DFT results

According to GGA-PBEsol, GaBiAg2O4 (P-3m1) has a hole effective mass (harmonic mean over directions) of 1.628 m_0, a polycrystalline shear modulus in the Voigt-Reuss-Hill approximation of 25.16 GPa, an E_VRH of 70.12 GPa, an elastic stiffness constant C11 of 122.8 GPa and an elastic stiffness constant C12 of 71.33 GPa.
At the PBE+D3(BJ) level, ScAuBr4 (C2/m) shows a hole effective mass (harmonic mean over directions) of 1.035 m_0.
According to PBEsol+D3, a 2D form of GeSnI4 (+1.5% in-plane biaxial strain) (remark: doubtful) has a hole effective mass (harmonic mean over directions) of 0.950 m_0.
At the GGA-PBE level, GaAgCs2Cl6 (P-3m1) (+2.4% uniaxial deformation along [0001]) (remark: doubtful) shows a hole effective mass (harmonic mean over directions) of 4.463 m_0.
According to GFN1-xTB (tight binding), W3MoS5Se3 (Pm) (at 6 GPa) has a hole effective mass (harmonic mean over directions) of 0.533 m_0.
At the PBEsol+U level, chalcopyrite zinc silicon arsenide ((100) biaxial strain, ε = -2%) shows a hole effective mass (harmonic mean over directions) of 0.171 m_0, an elastic strain energy of 6.711 meV per atom and a mean in-plane normal stress in the tension-positive convention of -2.538 GPa.
According to SCAN, Cd3MgS2Se2 (P3m1) has a hole effective mass (harmonic mean over directions) of 0.422 m_0.
According to GFN1-xTB (tight binding), Ti3ZrO8 (Cm) ((100) biaxial strain, ε = +2.4%) (remark: doubtful) has a hole effective mass (harmonic mean over directions) of 3.544 m_0.
At the GLLB-SC level, Zn3Cd3TeS2Se3 (P31m) shows a hole effective mass (harmonic mean over directions) of 0.335 m_0.
At the DFT-LDA level, ZnCdCl4 (P2/m) (remark: doubtful) shows a hole effective mass (harmonic mean over directions) of 1.261 m_0.
According to GGA-PBE, NbTaY2O8 (C2) has a hole effective mass (harmonic mean over directions) of 1.819 m_0.
At the MS2 level, GaSc2Y2N5 (R3m) ((0001) biaxial strain, ε = -1%) shows a hole effective mass (harmonic mean over directions) of 0.663 m_0.